N on O's site near the interface of amorphous Al2O3 on amorphous InGaZn4O7, 5.2 Å into the amorphous Al2O3 from interface 1, at a site bonded to 3 Al / r2SCAN (remark: one site in one model; shallow levels aren't counted) / equilibrium charge state for E_F = E_VBM of a-InGaZn4O7 1 e / stable charge state at the CBM of amorphous InGaZn4O7 -1 e
oxygen interstitial close to the amorphous HfO2/amorphous InGaZn4O7 interface, 5.1 Å into the amorphous InGaZn4O7 from interface 2, bonded to 2 Ga + 2 Zn at charge 0, bonded to 2 Ga + 2 Zn at charge -2 / HSE06 (remark: one site in one model; shallow levels aren't counted; the defect moves or rebonds away from this site) / equilibrium charge state for E_F = E_VBM of a-InGaZn4O7 0.00 e / stable charge state at the CBM of amorphous InGaZn4O7 -2 e